When the Mn-Zn compound MnZn₂ (space group P4/mmm) is calculated with DFT-r2SCAN (remark: not the ground state), the calculated band gap is 0.00 eV.